Simulation summary

r2SCAN+rVV10 run on pristine (100) surface of TiN, MoO2Cl2 adsorbed on a full inhibitor layer of trichloro(propyl)silane (bound by Si(nPr)Cl3 → SiC3H7Cl2* + Cl*; 1.7 per nm²), less one molecule per cell,, surface cell area 1.78 nm² (remark: its electronic state is in doubt) finished: shortest distance from the molecule's O to the surface's Ti = 1.87 Å, shortest distance from the molecule's Mo to the surface's N = 2.01 Å, height of the precursor's Mo above the undisturbed layer's top heavy atom = -3.7 Å, net Bader charge of the adsorbed molecule = -1.45 e